Simulation summary

| formula | symmetry | case | functional | remark | result | experiment |
|---|---|---|---|---|---|---|
| pristine (001) facet of m-HfO2 | - | surface Hf atom (bonded to 6 O, and to F of the adsorbate; 1.1 Å below the adsorbate-free surface's top heavy atom) beside reacted WF6 (split into F5OW (with O from the slab, on Hf) and F (on Hf)), θ = 0.95 nm⁻² | r2SCAN+rVV10 | the surface is metastable, as it has a lower form; other products may be lower | shortest Hf-O bond distance 1.99 angstrom; Hf-O bond length (max) 2.53 angstrom; length of the Hf-F bond to the adsorbed species 2.61 angstrom | - |
| interstitial Cu in amorphous Zn2SiO4 | - | mean over the most stable site of each cell | r2SCAN+rVV10 on r2SCAN geometries | not checked against measurements; a learned potential made the glass; a charge between them is left out, as it didn't stay on the guest | (+/−) transition level above the valence band 2.52 eV | - |
| Cl_O defect in a-In-Ga-O (In/Ga = 2/1) | - | at an O site with original Ga–O bonds of 1.87 and 1.89 Å and In–O bonds of 2.41 and 2.47 Å, EF at the CBM, referenced to ½Cl2 and ½O2 | HSE06 (relaxed in HSE06) | a learned potential made the glass; not checked against measurements; one site in one model | defect formation energy, q = +1 2.30 eV; defect formation energy, q = -1 3.59 eV | - |
| Hf–N bond scission in Hf(OH)3-NHHf(OH)3 (oxidized Hf nitride surface cluster) by aqueous H2O2 with retention of the O–O bond | - | 3 additional explicit water molecules, 1 M etchant, pathway in which the metal first binds the incoming group | ωB97M-V/SMD//B3LYP-D4 | this method missed its lab check; no saddle was found, so a constrained structure stands in for it; includes the metal's uptake of water; the metal may hold too few waters; forms with a further bridge, which can be much lower, were left out | electronic energy of TS3 (Hf-N bond cleavage) relative to the separated reactants -184.6 kJ mol⁻¹ | - |
| Si-doped Σ3 (111)[1-10] coherent twin grain boundary of fcc Cu | - | replacing Cu, 6.02 solute atoms per nm² | PBEsol + Landauer transport | the same calculation in r2SCAN missed its lab check on pure metals' clean boundaries; the solute hardly binds there; the solute's site lies off the boundary plane; may not be converged | solute-induced increase in specific grain boundary resistance 0.176 fΩ m²; ASR (area-specific resistance) 0.203 fΩ m²; mean probability of electron backscattering at the interface 18.5 %; ballistic Landauer conductance per unit area 0.9092 ×10¹⁵ S/m² | - |
| gaseous PMe2(iPr)⁺ | - | doublet, cation of: isopropyldimethylphosphine | ωB97X-D3(BJ) | - | net Hirshfeld charge on the P atom 0.46 e; Hirshfeld charge on each CH3 ligand 0.16 e; iPr group charge (Hirshfeld) 0.23 e; P Hirshfeld spin population 0.72; Hirshfeld spin population on each methyl ligand 0.09; Hirshfeld spin population on the isopropyl ligand 0.10 | - |
| amorphous mixed oxide of indium, gallium and zinc in the atomic proportions 4:2:3 | - | H atom (of a hydroxyl; nearest O at 0.972 and 2.64 Å; its O has In at 2.20 Å (which has 5 O), In at 2.25 Å (5 O)) at an O vacancy holding two H (charge +2; as one H on metal and a hydroxyl; the missing O was bonded to 4 In; nearest metals In at 2.1 Å, In at 2.3 Å, In at 2.6 Å, In at 2.6 Å and In at 3.3 Å) | LAK on r2SCAN geometries | such values missed their lab check, which had only other elements; a learned potential made the glass | ²H quadrupolar coupling constant (C_Q) 0.286 MHz; asymmetry parameter η of the electric field gradient tensor 0.04 | - |
| Si0.5Ge0.5(100)-2×1 surface with one hydrogen atom bonded to each end of every dimer | - | reaction Si-H* + Si2H6 → Si-SiH2(SiH3)* + H2, slab cell with a surface area of 1.22 nm² | ωB97M-V//r2SCAN+rVV10 | not checked against measurements; one random arrangement of the alloy; other bonds change too | ΔE_rxn (separated reactants → adsorbed products) -0.31 eV; reaction energy from the separated reactants to the separated products -0.29 eV; ΔE_des (gaseous product) 0.02 eV | - |
| clean W(110) | - | reaction TaCl5 → TaCl4* + Cl* at a full inhibitor layer of aniline (bound by aniline → C6H6N* + ½ H2; 2.0 per nm²), less one molecule per cell,, slab cell with a surface area of 1.48 nm² | r2SCAN+rVV10 | not checked against measurements; the inhibitors move aside, over an unknown barrier | ΔE‡ relative to the separated reactants -4.87 eV; ΔE‡ (from the adsorbed state) 0.04 eV; ΔE_rxn (separated reactants → adsorbed products) -4.89 eV | - |
| Ir | Fm-3m | free-standing 1 nm diameter [100] nanowire, 21 atoms per repeat | r2SCAN | - | bond deficit of the ideal cut normalised to the bulk bond count (r_cut = 3.27 Å) 27 %; proportion of under-coordinated atoms in the unrelaxed, as-cut geometry 76 % | - |
| 3C-gallium phosphide | - | gallium-site carbon (C_Ga), charge state +1, free-carrier scattering neglected | r2SCAN + T-matrix and Boltzmann transport | this method missed its lab check on dopants that give free carriers; the defect's scattering is probably a little low | threshold defect concentration (10% decrease in lattice thermal conductivity κ_lat, 300 K) 1.1e+19 cm^-3; threshold defect concentration (50% decrease in lattice thermal conductivity κ_lat, 300 K) 1.4e+20 cm^-3 | - |
| NiSi | Pnma | P trapped at a vacancy of Si, P next to 6 Ni and 2 Si, including the vacancy's formation, P taken from P2 gas, removed Si referred to the pure element | r2SCAN+rVV10 on rescaled r2SCAN geometries | not checked against measurements | E_sol (no ZPE) -0.97 eV; E_sol incl. r2SCAN ZPE -0.93 eV | - |
| TaCp(NH)(CO) adsorbed on N-terminated ε-TaN(10-11) | - | - | r2SCAN+rVV10//rev-vdW-DF2 | the same calculation in rev-vdW-DF2 missed its lab check | ΔEf (vs. Ta(s), CH4(g), H2O(g), NH3(g), H2(g)) 3.17 eV | - |
| the gas-phase dissociative ionization e⁻ + Ru(dmbd)(CO) → Ru(CO) + dmbd⁺ + 2 e⁻ | - | dmbd: 2,3-dimethylbutadiene | PBE0-D3(BJ)//ωB97X-D3(BJ) | not checked against measurements | thermodynamic energy threshold E_thr at 0 K 10.91 eV | - |
| amorphous Si3N4 with surface densities of 4.3 NH2 and 4.3 NH per nm² | - | reaction [C2H3O2]* + Hf(OtBu)4 → OtBu* + [C2H3O2]Hf(OtBu)3 (Hf(OtBu)4 = tetrakis(tert-butoxo)hafnium) at a full inhibitor layer of acetic acid (bound by AcOH + NH2* → C2H3O2* + NH3; 4.3 per nm²), less one molecule per cell,, 10 Pa gas pressure, 1.16 nm² cell | transition-state theory on ωB97M-V//r2SCAN+rVV10 | not checked against measurements; an unconfirmed saddle; crowded by its periodic images; its edge-sharing tetrahedra may be unusually reactive; one patch of a glass that a learned potential made; the slab has a lower form; with estimated vibrations | log10 of the surface reaction rate constant relative to the adsorbed state, k in s⁻¹, T = 250 °C -17.7 | - |
| Pt_2 cluster on the bare WC(0001) surface with W as the outermost layer | - | putative global minimum, unreacted with the surface | RPBE | the same calculation in r2SCAN+rVV10 missed its lab check | energy per atom to break the cluster up completely into isolated adatoms on the surface -0.03 eV; E_(N−1) + E1 − EN (adsorbed clusters and isolated adatom) -0.05 eV; formation energy per atom with respect to bulk metal -0.83 eV; cluster binding energy per atom with respect to atoms in vacuum (> 0 if bound) 5.66 eV | - |
| a-InGaZnO4 at a low density of 4.75 g/cm³ | - | O atom (bonded to 3 In and 1 Zn at 2.04 to 2.20 Å), sample 5, generated by quenching, no defect introduced | HSE06 on r2SCAN geometries | such values missed their lab check; a learned potential made the glass | ¹⁷O quadrupolar coupling constant C_Q -1.19 MHz | - |
| aqueous conversion of [Co(C2H7NO)(OH)(H2O)3]⁺ (octahedral, quartet, ligand bound by 1 alcohol OH and 1 amine N, protonated at coordinated alcohol O) to [Co(C2H7NO)(OH)(H2O)4]⁺ (octahedral, quartet, ligand bound by 1 amine N, protonated at alcohol O) | - | balanced by liquid water; ligand, in any protonation state: ethanolamine | LC-ωPBE-D3(BJ)/SMD//B3LYP-D4 with no outer waters | not checked against measurements | ΔG⦵ at 25 °C 12.3 kJ mol⁻¹ | - |
| SiH4 adsorbed on bare Pd(111) | - | coverage 0.95 per nm², reacted: split into SiH (on Pd) and 3 × H (on Pd), 3 Si-H bonds opened | r2SCAN+rVV10 | - | non-local van der Waals contribution to the adsorption energy -0.32 eV | - |
| H/Si(111) at a coverage of one H on every top-layer Si atom | - | etch step (*Si)SiI3 → *SiI + SiI2(g) (SiI2 leaving), 1.15 nm² slab model | HSE06-D3(BJ)//r2SCAN+rVV10 with a ωB97M-V cluster correction | r2SCAN+rVV10 missed its lab check on barriers | activation energy 1.55 eV; ΔE_overall (maximum of later-state minus earlier-state energy, incl. desorption) 1.59 eV | - |
| superlattice built from repeated rutile TiO2/ZrO2 (100) bilayers | - | alternating 5 and 1 cation layers, zero stress, space group P2, axes of the ideal rutile cell | r2SCAN+rVV10 | not checked against measurements; the rutile cell can't hold a distortion that may lower it; functionals disagree on how polar it is; the cell is polar, so this may be a frozen ferroelectric's response; undoped rutile TiO2 comes out much too soft | point-charge polarization with formal ionic charges 11.9 μC/cm2 | - |
| aqueous half-reaction [Cu(OH)(H2O)5]⁺ + e⁻ ⇌ [Cu(OH)(H2O)] + 4 H2O | - | - | ωB97M-V/SMD//B3LYP-D4 with 12 explicit outer waters | the method's mean absolute error on like measurements is 0.19 V | standard electrode potential relative to the standard hydrogen electrode (SHE) 0.05 V | - |
| wz-GaN with a cation-site Sc concentration of 4.17% | - | stress-free, Ga46Sc2N48 SQS supercell, one configuration | r2SCAN | - | cell parameter a 3.198 angstrom; c-axis lattice parameter 5.194 angstrom | - |
| tetragonal (P42/nmc) ZrO2:Er with Er at a cation-site fraction of 6.25% and compensating V_O at an O-site fraction of 1.56% | - | Zr30Er2O63 SQS supercell, one configuration, matched to the polar phase's (001) plane at -2% biaxial strain, own lowest-energy orientation | PBEsol | not checked against measurements | direction-averaged optical permittivity 5.52 | - |
| an isolated pair of neutral S and As atoms | - | lowest electronic state found, relative to the separate atoms | scalar-relativistic ωB97M-V | not checked against measurements | two-body interaction energy at 1.1 Å separation 57.16 eV; two-body interaction energy at 1.2 Å separation 35.81 eV; two-body interaction energy at 1.3 Å separation 21.14 eV; two-body interaction energy at 1.4 Å separation 11.28 eV; two-body interaction energy at 1.5 Å separation 4.834 eV; two-body interaction energy at 1.6 Å separation 0.751 eV | - |
| pristine (100) surface of TiN | - | reaction BuCHCH2 → C6H11* + H* (by C-H scission, on the surface's metal atoms; BuCHCH2 = 1-hexene), 10 Pa gas pressure, 1.16 nm² cell | transition-state theory on r2SCAN+rVV10 | this method missed its lab check on sticking probabilities; crowded by its periodic images | Arrhenius activation energy for reaction from the adsorbed state (250 °C) 1.14 eV; log10 of the prefactor of the reaction from the adsorbed state in s⁻¹ at 250 °C 12.7; log10 of the surface reaction rate constant relative to the adsorbed state, k in s⁻¹, T = 250 °C 1.7 | - |
| rock-salt ScN | Fm-3m | - | r2SCAN+rVV10//rev-vdW-DF2 | on a k-mesh that can miss the band edges | computed energy gap 0.3 eV | band gap = 0.9 eV |
| carbon-depositing step CHC* → CH* + C* on mixed hafnium/nitrogen-terminated HfN(100) | - | - | harmonic transition-state theory on r2SCAN+rVV10//rev-vdW-DF2 | the same calculation in rev-vdW-DF2 missed its lab check on barriers; the program warned about an electronic state | base-10 logarithm of the forward reaction rate constant in s⁻¹ at 200 °C -15.4; base-10 logarithm of the forward reaction rate constant in s⁻¹ at 300 °C -10.6; base-10 logarithm of the forward reaction rate constant in s⁻¹ at 400 °C -7.1; log₁₀(k_−1/s⁻¹), reverse step, per site with θ = 1 for each reacting adsorbate, T = 300 °C 3.2 | - |
| bare, unpassivated (10-10) AlN | - | F atom (bonded to Al of the surface; F-surface Al 1.68 Å) of reacted SF6 (split into F3S (on N) and 3 × F (on Al)), θ = 1.08 nm⁻² | HSE06 ΔSCF on r2SCAN+rVV10 geometries | not checked against measurements; other products may be lower | F 1s CLS vs. S-bonded F in gas-phase SF6 -6.34 eV | - |
| native oxide of molybdenum, modeled as amorphous MoO3 with 4.1 OH per nm² | - | bis(cyclopentadienyl)dimethylhafnium adsorbed, slab cell with a surface area of 1.46 nm² | r2SCAN+rVV10 | not checked against measurements; one patch of a glass that a learned potential made | ΔE_ads for the molecularly adsorbed state (negative = stable) -0.91 eV | - |
| zinc-blende InP | F-43m | Ga on P's site, net spin 2 μB at charge +2 and 3 μB at charge +1 | HSE06 + one-dimensional multiphonon theory | one charge is never the lowest (negative U); the same atoms are lower as another defect; the spin is unsure; such values missed their lab check badly, and real capture can be far faster | hole capture cross-section σp at 300 K via direct multiphonon emission, defect charge q = +1 before capture 2.9e-16 cm²; hole capture cross-section σp at 150 K via direct multiphonon emission, defect charge q = +1 before capture 1.4e-17 cm²; hole capture cross-section σp at 450 K via direct multiphonon emission, defect charge q = +1 before capture 8.1e-16 cm²; nonradiative hole capture coefficient at 300 K, direct multiphonon emission, for a centre initially in charge state +1 4.2e-09 cm³/s; Ea of the hole-capture cross-section σp(T) around 300 K (initial charge state q = +1) 0.08 eV | - |
| quartz (silica) | P3221 | interstitial gold atom (Au_i), charge 0, spin 1/2, about C1 symmetry, nucleus: O with 2 Si at 1.62 to 1.70 Å, 2.58 Å from the atom with the most spin | HSE06 | this charge is never the stable one | isotropic hyperfine parameter a for ¹⁷O -71.0 MHz; anisotropic ¹⁷O hyperfine coupling constant b (A∥ = a + 2b) -24.7 MHz; e²qQ/h for ¹⁷O -4.81 MHz; ηQ 0.54; atomic spin population (Voronoi partitioning) 0.149 electrons; s-orbital spin population in the atom's PAW sphere 0.009 electrons | - |